First-principles data

formula	system	method	Q_Bader of Rh (ground state) [e]	Bader charge of Rh with the core hole (hole charge included) [e]
clean (111) surface of rhodium	surface Rh atom (bonded to 9 Rh, and to O of the adsorbate; 0.1 Å above the adsorbate-free surface's top heavy atom) beside intact adsorbed iPrOH, surface coverage 1.01 nm⁻²	r2SCAN on r2SCAN+rVV10 geometries	0.11	-0.01